Ti2AgPdGa2 (space group P-6m2), at 12 GPa; HSE06 (remark: without LO-TO splitting); highest phonon wavenumber at q = 0 (without LO–TO splitting) 309 cm⁻¹